Calculated properties

According to HSE06 hybrid DFT, PtSb4Si4Te11 in #1 has a theoretical band gap of 0.27 eV.